Calculated properties

Q: What does DFT-PBEsol give for Cu2ZnO4 (I41/a) (+1.2% biaxial strain in the (001) plane)?
A: The energy relative to the unstrained cell is 1.957 meV/atom and the mean in-plane stress, positive in tension is 2.890 GPa.

Task: estimate the DFT (r2SCAN) result for V6MnCo (Cmmm) ((010) in-plane biaxial strain of -0.75%).
Answer: longest distance from Co to its first shell of neighbours 2.524 Å and strain normal to the (010) plane 0.500 %